Nb14FePt (P4/mmm), neutral Nb vacancy (site 3 of 5), 32-atom cell by r²SCAN => mean outward shift of the defect site's first shell of neighbours -0.092 Å, largest shift of a host atom 0.095 Å
Nb3Ti5C4 (Cm, monoclinic), neutral C vacancy defect (Vac_C) (site 3 of 3), 24 atoms per supercell by r²SCAN => mean outward shift of the defect site's first shell of neighbours 0.035 Å, largest shift of a host atom 0.103 Å
In5CuPd6 (C2/m, monoclinic), neutral Pd vacancy defect (Vac_Pd) (next to 2 Cu, 6 In and 6 Pd), 24 atoms per supercell by r²SCAN => mean outward shift of the defect site's first shell of neighbours -0.043 Å, largest shift of a host atom 0.298 Å
W3TaSe5Te3 (P3m1, trigonal), neutral Te vacancy defect (Vac_Te) (site 1 of 3), 48 atoms per supercell by r²SCAN+rVV10 => mean outward shift of the defect site's first shell of neighbours -0.128 Å, largest shift of a host atom 0.155 Å
Ir2CuZn (P4mm), neutral Cu vacancy, 32-atom cell by r²SCAN => mean outward shift of the defect site's first shell of neighbours -0.014 Å, largest shift of a host atom 0.046 Å
TiPdAl (P63/mmc), neutral Al vacancy, 36-atom cell by r²SCAN => mean outward shift of the defect site's first shell of neighbours -0.136 Å, largest shift of a host atom 0.663 Å
Al7P2As5 (Cm, monoclinic), neutral As vacancy defect (Vac_As) (site 4 of 5), 42 atoms per supercell by r²SCAN => mean outward shift of the defect site's first shell of neighbours -0.247 Å, largest shift of a host atom 0.493 Å
MoTaHf2Si2 (Pmn2_1, orthorhombic), neutral Hf vacancy defect (Vac_Hf) (9-fold site), 24 atoms per supercell by r²SCAN => mean outward shift of the defect site's first shell of neighbours -0.042 Å, largest shift of a host atom 0.091 Å
IrPdNi2Si2 (P4mm), neutral Pd-on-Ni antisite, 24-atom cell by r²SCAN => mean outward shift of the defect site's first shell of neighbours 0.056 Å, largest shift of a host atom 0.072 Å
BiTlNa2I6 (R3, rhombohedral), neutral Tl-on-Na antisite defect (Tl_Na) (site 2 of 2), 30 atoms per supercell by r²SCAN => mean outward shift of the defect site's first shell of neighbours 0.195 Å, largest shift of a host atom 0.243 Å
GaCrV2O6 (R3, rhombohedral), neutral vanadium-on-Cr antisite defect, 40 atoms per supercell by r²SCAN => mean outward shift of the defect site's first shell of neighbours 0.015 Å, largest shift of a host atom 0.025 Å
HfBa6O8 (Fm-3m, cubic), neutral O vacancy defect (Vac_O) (6-fold site), 30 atoms per supercell by r²SCAN => mean outward shift of the defect site's first shell of neighbours 0.060 Å, largest shift of a host atom 0.076 Å
GaNi2Sc (Fm-3m, cubic), neutral Ni-on-Sc antisite defect (Ni_Sc), 32 atoms per supercell by r²SCAN => mean outward shift of the defect site's first shell of neighbours -0.165 Å, largest shift of a host atom 0.165 Å
AgAuTi4 (P4/mmm, tetragonal), neutral Ti vacancy defect (Vac_Ti) (next to 4 Ag and 8 Ti), 24 atoms per supercell by r²SCAN => mean outward shift of the defect site's first shell of neighbours -0.044 Å, largest shift of a host atom 0.136 Å
NiSiP2 (P-4m2), neutral P vacancy, 32-atom cell by r²SCAN => mean outward shift of the defect site's first shell of neighbours -0.531 Å, largest shift of a host atom 0.565 Å
Al6Zn2Rh (P31m, trigonal), neutral Al vacancy defect (Vac_Al) (13-fold site), 27 atoms per supercell by r²SCAN => mean outward shift of the defect site's first shell of neighbours -0.022 Å, largest shift of a host atom 0.267 Å
Pd6Ca2As3 (P31m, trigonal), neutral As-on-Pd antisite defect (As_Pd) (10-fold site), 33 atoms per supercell by r²SCAN => mean outward shift of the defect site's first shell of neighbours 0.006 Å, largest shift of a host atom 0.147 Å
ZrSnS3Se (Cm), neutral Zr vacancy, 36-atom cell by r²SCAN+D3(BJ) => mean outward shift of the defect site's first shell of neighbours -0.365 Å, largest shift of a host atom 1.042 Å
ZrCu2Sr2Se5 (C2/m, monoclinic), neutral Cu vacancy defect (Vac_Cu), 30 atoms per supercell by r²SCAN => mean outward shift of the defect site's first shell of neighbours -0.031 Å, largest shift of a host atom 0.122 Å
Tl2YAcSe4 (P2/m, monoclinic), neutral Tl-on-Ac antisite defect (Tl_Ac), 32 atoms per supercell by r²SCAN => mean outward shift of the defect site's first shell of neighbours -0.139 Å, largest shift of a host atom 0.160 Å
Al5GaN6 (Amm2, orthorhombic), neutral N vacancy defect (Vac_N) (site 2 of 6), 48 atoms per supercell by r²SCAN => mean outward shift of the defect site's first shell of neighbours -0.012 Å, largest shift of a host atom 0.173 Å
GaIn3Mg2O8 (R-3m, rhombohedral), neutral Mg-on-In antisite defect (Mg_In), 56 atoms per supercell by r²SCAN => mean outward shift of the defect site's first shell of neighbours -0.052 Å, largest shift of a host atom 0.074 Å
ordered In0.25Al0.75N (Cmmm, orthorhombic), neutral Al-on-In antisite defect (Al_In), 32 atoms per supercell by r²SCAN => mean outward shift of the defect site's first shell of neighbours -0.125 Å, largest shift of a host atom 0.146 Å
Ga7InTeSe7 (P3m1, trigonal), neutral Se vacancy defect (Vac_Se) (site 6 of 7), 48 atoms per supercell by rVV10 => mean outward shift of the defect site's first shell of neighbours -0.267 Å, largest shift of a host atom 0.554 Å
ZnTlCl3 (Cc, monoclinic), neutral Cl vacancy defect (Vac_Cl) (site 3 of 3), 30 atoms per supercell by HSE06 => mean outward shift of the defect site's first shell of neighbours -0.329 Å, largest shift of a host atom 0.541 Å
ordered Hf0.5Ti2.5N2 (P-1, triclinic), neutral Ti vacancy defect (Vac_Ti) (site 3 of 3), 30 atoms per supercell by r²SCAN => mean outward shift of the defect site's first shell of neighbours 0.092 Å, largest shift of a host atom 0.155 Å
Ti4Zr2C5 (R-3m), neutral C vacancy (5-fold site), 33-atom cell by r²SCAN => mean outward shift of the defect site's first shell of neighbours -0.034 Å, largest shift of a host atom 0.257 Å
Al4GaSe7 (Pmn2_1, orthorhombic), neutral Al vacancy defect (Vac_Al) (site 1 of 2), 24 atoms per supercell by r²SCAN => mean outward shift of the defect site's first shell of neighbours -0.153 Å, largest shift of a host atom 0.935 Å
Cu6ScO8 (Fm-3m, cubic), neutral Cu vacancy defect (Vac_Cu), 30 atoms per supercell by r²SCAN => mean outward shift of the defect site's first shell of neighbours 0.205 Å, largest shift of a host atom 0.205 Å
Cu2YAs2 (P-3m1, trigonal), neutral Y vacancy defect (Vac_Y), 30 atoms per supercell by r²SCAN => mean outward shift of the defect site's first shell of neighbours 0.005 Å, largest shift of a host atom 0.030 Å
Al3ZnY2 (Fmmm, orthorhombic), neutral Y vacancy defect (Vac_Y) (next to 8 Al, 2 Y and 4 Zn), 36 atoms per supercell by r²SCAN => mean outward shift of the defect site's first shell of neighbours -0.058 Å, largest shift of a host atom 0.281 Å
AuNi2Pd9 (P4/mmm, tetragonal), neutral Au vacancy defect (Vac_Au), 48 atoms per supercell by r²SCAN => mean outward shift of the defect site's first shell of neighbours -0.059 Å, largest shift of a host atom 0.087 Å